Computed values

Formula; Symmetry; Case; Theory; Remark; Result
amorphous InGaO_x (In/Ga = 3/1); -; "In atom (bonded to 5 O and 1 H; to 6 O without the defect; 2.26 Å from the defect) at an O vacancy holding one H (charge +1; as H on metal; the missing O was bonded to 4 In; nearest metals In at 1.9 Å, In at 2.3 Å, In at 2.6 Å, In at 2.8 Å and In at 3.3 Å)"; DFT (r2SCAN); "not checked against measurements; a learned potential made the glass; without the cell's charged background, about 0.2 eV higher per unit of positive charge; with the core hole its sign may differ"; "In 1s binding energy shift in the initial-state approximation, relative to the In mean in the pristine film -0.29 eV; In 1s binding energy shift in the initial-state approximation, relative to the same atom without the defect 0.29 eV"
amorphous In-Zn oxide (In:Zn = 1:5); -; "O atom (neighbours Zn at 1.97 Å (which has 4 O), Zn at 1.98 Å (5 O), Zn at 2.07 Å (4 O), In at 2.16 Å (5 O); 2.86 Å from the defect) at an O vacancy (charge +2; the missing O was bonded to 2 In and 2 Zn; nearest metals In at 1.8 Å, Zn at 2.2 Å, Zn at 2.5 Å, In at 2.9 Å and Zn at 3.2 Å), 1 eV broadening, energy scale calibrated to ZnO's measured peak"; r²SCAN with a full core hole; "such values missed their lab check; a learned potential made the glass"; "O K-edge absorption onset at a cross section of 0.25 Mb 530.27 eV; center of gravity of the O K-edge absorption from 528 to 548 eV 538.71 eV; photon energy of the 1st of 5 absorption maxima at the oxygen K edge 530.6 eV; O K-edge absorption peak energy (2nd of 5 peaks) 534.7 eV; O K-edge absorption peak energy (3rd of 5 peaks) 538.4 eV; O K-edge XAS peak position (4th of 5 peaks) 542.3 eV"
Hf(NH₂)₃F + NH₃ → Hf(NH₂)₄ + HF (gas-phase protonolysis); -; -; collision-limit rate theory on PBE0-D3(BJ)//ωB97X-D3(BJ); "the same calculation in ωB97M-V missed its lab check on rates; no saddle was found, and the real rate may be far lower"; "upper-bound log₁₀[k∞(100 °C)/(cm³ molec⁻¹ s⁻¹)] -26.2; upper-bound log₁₀[k∞(200 °C)/(cm³ molec⁻¹ s⁻¹)] -22.6; upper-bound log₁₀[k∞(300 °C)/(cm³ molec⁻¹ s⁻¹)] -20.2; upper-bound log₁₀[k∞(400 °C)/(cm³ molec⁻¹ s⁻¹)] -18.5"
carbon-doped InAlP₂ (P-4m2) containing 6.8×10²⁰ cm⁻³ of substitutional C_Al (6.25% of that sublattice); -; chemically ordered alloy, supercell of neutral dopants, lattice constants from undoped r2SCAN, m dopant site, SOC not included; DFT (r2SCAN); "not checked against measurements; another form is close in energy, and other methods may prefer it"; "doping-induced shift of the lowest level of the split conduction band edge (minority spin) -0.474 eV; spectral weight w of the lowest-lying sublevel of the minority-spin conduction-band edge 13 %; minority-spin CB edge shift (doped − undoped), second-lowest split level -0.022 eV; 2nd-lowest Ec sublevel spectral weight (minority spin) 12 %; shift upon doping of the third-lowest split CB-edge level, spin-minority 0.087 eV; spectral weight of the third-lowest level into which the conduction band edge splits, minority spin 37 %"
pristine Mo(110); -; C atom (bonded to 2 C and Co, and to Mo of the surface) of intact adsorbed dicobalt hexacarbonyl tert-butylacetylene, adsorbed at a surface density of 0.65 × 10¹⁴ per cm²; RPBE ΔSCF on r²SCAN+rVV10 geometries; "not checked against measurements; partly dissociated, with a bond stretched by over 18%"; core-level C 1s binding-energy shift (relative to C bonded to 2 C and 2 Co in gaseous CCTBA, after adding the adsorbate-free surface's work function) -2.33 eV
hydroxylated monoclinic HfO2(-111), with 2.3 terminal OH and 2.3 bridging OH per nm²; -; "C atom (in C10H24N3W; bonded to 3 H and C; 2.3 Å above the adsorbate-free surface's top heavy atom; one of 3 alike) of the adsorbed product of the step O-H* + W(NtBu)2(NMe2)2 → O-W(NtBu)2(NMe2)* + HNMe2, coverage 0.76 per nm²"; r²SCAN ΔSCF on r²SCAN+rVV10 geometries; "not checked against measurements; the product may have lower forms"; "core-level C 1s binding-energy shift (relative to C bonded to 3 H and C in gaseous W(NtBu)2(NMe2)2) -0.54 eV; initial-state part of the C 1s shift (relative to C bonded to 3 H and C in gaseous W(NtBu)2(NMe2)2) 0.35 eV; final-state (screening) part of the C 1s shift (relative to C bonded to 3 H and C in gaseous W(NtBu)2(NMe2)2) -0.89 eV"
amorphous SiO₂ with 4.1 OH/nm²; -; "band of the skeletal bend at Si bonded to C and three O (mixed with the symmetric Si-O stretch of O bonded to two Si; the higher in wavenumber of 2 such; one mode per cell) at the reacting site after the step O-H* + SiPh(OMe)3 → O-SiPh(OMe)2* + MeOH, cell area 1.5 nm²"; r²SCAN+rVV10; "such values missed their lab check in r2SCAN+rVV10; one small patch, and a learned potential made the glass; the product may have lower forms; less sure, as it couples to atoms that were held"; harmonic frequency ω 770 cm^-1
CH₂CH(O)CCH_ads on iridium (100); -; -; rev-vdW-DF2; -; "adsorbate net charge from Bader charge analysis -0.87 e; work function shift on adsorption at 1 adsorbate per 1.19 nm² -0.66 eV; harmonic ν_max of the adsorbate 2996 cm^-1"
the reaction NH3* → NH2* + H* on Ru(10-15) precovered with 1.8 (Cp) per nm²; -; 1.69 nm² cell; r²SCAN+rVV10//rev-vdW-DF2; not checked against measurements; ΔE_rxn (species adsorbed separately) -0.80 eV
AlH2(dmap) adsorbed on Al/Cu-terminated θ-CuAl2(101); -; dmap: 1-dimethylamino-2-propoxide; rev-vdW-DF2; "this method missed its lab check on binding energies; a bond is so stretched that an adsorbate may be little more than its pieces"; "ΔG_ads (harmonic approximation, 200 °C, 10 Pa) -0.35 eV; ΔG_ads (harmonic approximation, 300 °C, 10 Pa) -0.06 eV; ΔG_ads (harmonic approximation, 400 °C, 10 Pa) 0.22 eV"
single C atom adsorbed on Pd(100); -; -; DFT-PBEsol; -; "adatom–Pd bond length (shortest) at the most stable site 1.98 Å; adatom height at the lowest-energy site, relative to the outermost atom of the clean surface 0.12 Å; Bader charge in the ground-state adsorption site -0.34 e; absolute value of the Hirshfeld-projected spin moment on the adatom, most stable site 0.00 μ_B"
wurtzite-phase Al₀.₆₇Sc₀.₃₃N (0001) layer between two grounded Ti-terminated TiN (111) contacts; -; film 8 cation planes thick, ordered alloy, zigzag chains of the rarer cation, NaCl-structure TiN coherently strained to the film, abrupt single-domain model, Mo-substituted first metal plane of the top electrode, P toward the top interface; r²SCAN+rVV10; not checked against measurements; average out-of-plane polar cation–anion displacement in the bulk 0.50 Å
LaCl3(10-10); -; reaction La* + 3 Cl* + 2 NH3(g) → La vacancy + LaCl(NH2)2(g) + 2 HCl(g) at a top La atom (originally bonded to 8 Cl), 1.96 nm² cell; ωB97M-V//r²SCAN+rVV10; r2SCAN+rVV10 missed its lab check on which materials etch; overall reaction energy, normalized per atom removed 8.29 eV
hydroxylated MgO(111), with 13.1 bridging OH per nm²; -; "band of the Hf-O stretch of O bonded to Hf and three Mg (mixed with the Mg-O stretch of O bonded to Hf and three Mg; skeletal bend at Mg bonded to six O; one mode per cell) at the reacting site after the step O-H* + HfCl4 → O-HfCl3* + HCl, 0.9 nm² cell"; r²SCAN+rVV10; the product may have lower forms; "⟨d⟩ of the stretching bonds 1.930 Å; Cartesian IFC between the bonded atoms in the bond direction 19.7 eV/Å²; relative contribution of the named vibration to the band 33 %"
OH adsorbed on Rh(211) precovered with 2.8 CH2CHCH2 per nm²; -; 1.07 nm² cell; rev-vdW-DF2; -; "adsorbate net charge from Bader charge analysis -0.47 e; ΔΦ_ads 0.08 eV; harmonic ν_max of the adsorbate 3576 cm^-1"
hexagonal lanthana; P3̄m1, trigonal; N–Sr defect pair (N_O–Sr_La), charge +3, spin 1/2, on the O site with 4 La at a mean 2.39 Å, about C1 symmetry, nucleus: O with 3 La at 2.36 to 2.40 Å and 1 Sr at 2.42 Å, 3.18 Å from the atom with the most spin; r²SCAN on HSE06 geometries; -; "CQ(¹⁷O) 0.67 MHz; net spin within the atom's Voronoi cell 0.006 electrons"
α-In₂Se₃-type In₂SSe₂ monolayer ordered Se-In-S-In-Se upward; -; fixed-lattice uniform reversal; DFT-PBEsol; not checked against measurements; ferroelectric switching barrier 60.30 meV per 5-atom cell
amorphous In-Ga-Zn oxide (In:Ga:Zn = 1:2:1); -; "O atom (bonded to 2 Ga and 2 Zn; 3.98 Å from the defect) at an O vacancy holding one H (charge -1; as H on metal; the missing O was bonded to 1 In, 1 Ga and 1 Zn; nearest metals Ga at 1.8 Å, Zn at 2.1 Å, In at 2.6 Å, Zn at 3.0 Å and Ga at 3.2 Å)"; DFT (r2SCAN); "not checked against measurements; a learned potential made the glass; it may ionize in a larger cell; metals trap two of the electrons, and in HSE06 such forms are almost never as stable as charge +1; without the cell's charged background, about 0.2 eV higher per unit of positive charge; with the core hole its sign may differ"; "O 1s binding energy shift in the initial-state approximation, relative to the O mean in the pristine film 0.17 eV; O 1s binding energy shift in the initial-state approximation, relative to the same atom without the defect -0.40 eV"
substitutional Sc at the Mo site 4.6 Å below the Si-terminated (101̄1) surface of hexagonal MoSi₂; -; -; rev-vdW-DF2; -; "Sc height above the topmost atoms of the clean surface -4.52 Å; Sc off-centering distance 0.05 Å; distance between Sc and the closest Si atom 2.58 Å; distance between Sc and the closest Mo atom 3.14 Å; QTAIM charge of Sc 1.21 e; largest atomic displacement in the host lattice 0.08 Å"
baddeleyite (zirconium dioxide); -; Ga–Sr defect pair (Ga_Zr–Sr_Zr), charge -3, atom: Ga with 6 O at 1.87 to 2.24 Å, part of the defect; r²SCAN ΔSCF; such values missed their lab check, which had only other elements; "Ga 2p BE shift referenced to the gallium-on-zirconium defect with charge -1 -0.51 eV; initial-state contribution to the Ga 2p core-level shift relative to substitutional Ga on the Zr site in charge state -1 -0.51 eV; final-state component of the Ga 2p CLS (vs. Ga_Zr with q = -1) 0.00 eV"
Si3Ge (P-4m2) with Bi on 1.04% of the Si sites (3.8×10²⁰ cm⁻³); -; ordered alloy, periodic array of neutral dopants, site beside 2 Si and 2 Ge, at the undoped r2SCAN lattice, site symmetry mm2, no spin-orbit coupling; TASK on r²SCAN geometries; "the same calculation in HSE06 missed its lab check; another form is close in energy, and other methods may prefer it; the sampled k-points may miss some valleys"; "εF − εv 1.064 eV; electron optical effective mass 0.451 m₀; bare plasma energy 1.07 eV"
bixbyite indium(III) oxide; Ia3̄, cubic; Ga–F defect pair (Ga_In–Fᵢ), charge 0, spin 1/2, on the In site with 6 O at a mean 2.18 Å, about C1 symmetry, nucleus: F with 2 In at 2.11 to 2.14 Å and 1 O at 2.34 Å, part of the defect, 2.34 Å from the atom with the most spin; hybrid DFT (HSE06); in a test radical the isotropic part was over 25% off the all-electron value; "isotropic ¹⁹F hyperfine coupling constant 97.9 MHz; anisotropic ¹⁹F hyperfine constant b (A∥ = a + 2b) 102 MHz"
RuCl on Ru/Si-terminated RuSi(110) (CsCl type) with 14.4 Si/nm² precoverage; -; surface cell area 0.97 nm²; rev-vdW-DF2; "this method missed its lab check on clean surfaces; an adsorbed state may be short-lived"; "ΔEf (vs. Ru(s), HCl(g), H₂(g)) -1.35 eV; ΔΔE_ads vs. clean surface (positive = weaker binding) -1.63 eV"
w-aluminum nitride; -; W at the Al position, N↑ − N↓ equivalent to 0 μB at q = +3 and 1 μB at q = +2; DD-r²SCAN; -; "ΔQ (+3/+2) 1.44 amu^½ Å; largest shift in atomic position between the relaxed +3 and +2 charge states 0.08 Å"